DFT results

According to r2SCAN+rVV10, an N atom (bonded to 2 H and C, and to Si of the surface; donating 2 H bonds to Cl) of intact adsorbed aniline on Si0.5Ge0.5(100)-(2×1), with one Cl on each dimer atom (coverage 0.82 per nm²) (remark: one random arrangement of the alloy) has a bond length N-H of 1.03 Å, a bond length N-C of 1.46 Å, a bond length N-Si (to the surface) of 1.99 Å, a shortest hydrogen-bond length from H to its acceptor (donated to Cl) of 2.27 Å and a height above the adsorbate-free surface's top heavy atom of 0.0 Å.
According to r2SCAN+rVV10, an N atom (bonded to H, N and C) of intact adsorbed benzotriazole on hydroxylated anatase TiO2(001), with 4.7 terminal OH per nm² (coverage 0.78 per nm²) (remark: the real surface's full reconstruction is left out) has a bond length N-H of 1.01 Å, a bond length N-N of 1.34 Å, a bond length N-C of 1.35 Å and a height above the adsorbate-free surface's top heavy atom of 1.0 Å.
At the DFT-r2SCAN level, a nitrogen–hydrogen defect pair (N_P–H_i) in zinc-blende gallium monophosphide (q = +1, C3v) shows a bond length N-H (at the defect, 64-site cell, one k-point) of 1.025 Å and a net spin moment of 0 μB.
At the HSE06 at r2SCAN's lattice level, a nitrogen–hydrogen defect pair (N_O–H_i) in red copper oxide (Cu2O) [Pn-3m, no. 224] (q = 0, point group Cs) (remark: the structure may be metastable in r2SCAN) shows a bond length N-H (at the defect) of 1.041 Å.
At the r2SCAN+rVV10 level, an N atom (bonded to 2 H and N) of intact adsorbed N2H4 on adsorbate-free Al (111) facet (θ = 0.91 nm⁻²) shows a bond length N-H of 1.02 Å, a bond length N-N of 1.46 Å and a height above the adsorbate-free surface's top heavy atom of 3.2 Å.
At the r2SCAN+rVV10 level, an N atom (bonded to 2 H and N, and to Hf of the surface; donating an H bond to O; one of 2 alike) of intact adsorbed N2H4 on bare, unpassivated (001) surface of the monoclinic polymorph of HfO2 (θ = 0.95 nm⁻²) (remark: the surface is metastable, as it has a lower form) shows a bond length N-H of 1.02 Å, a bond length N-N of 1.43 Å, a bond length N-Hf (to the surface) of 2.40 Å, a hydrogen-bond length from H to its acceptor (donated to O) of 2.10 Å and a height above the adsorbate-free surface's top heavy atom of 1.1 Å.
According to r2SCAN+rVV10, a surface N atom (bonded to H and Si, and to Ta of the adsorbate; accepting an H bond from N, donating an H bond to N; level with the adsorbate-free surface's top heavy atom) beside the adsorbed product of the step N-Ta(NtBu)(NEt2)2* + NH3 → N-Ta(NtBu)(NH2)(NEt2)* + HNEt2 (earlier: Ta(NtBu)(NEt2)3 binds at N-H and loses NEt2 as HNEt2) on β-Si3N4(0001) with 6.0 NH2 and 6.0 NH per nm² (coverage 0.67 per nm²) (remark: the product may have lower forms) has a bond length N-H of 1.03 Å, a bond length N-Si of 1.72 Å, a bond length N-Ta (to the adsorbate) of 2.00 Å, a hydrogen-bond length from H to its acceptor (accepted from N) of 2.36 Å and a hydrogen-bond length from H to its acceptor (donated to N) of 2.00 Å.
At the r2SCAN+rVV10 level, an N atom (bonded to H, C and Si, and to Ga of the surface) of intact adsorbed SiH2(NHtBu)2 on amorphous InGaZnO4 with 6.9 OH per nm² (coverage 0.43 per nm²) (remark: one small patch, and a learned potential made the glass; the surface is metastable, as it has a lower form; a bond of the surface opens) shows a bond length N-H of 1.02 Å, a bond length N-C of 1.52 Å, a bond length N-Si of 1.95 Å, a bond length N-Ga (to the surface) of 1.98 Å and a height above the adsorbate-free surface's top heavy atom of 0.8 Å.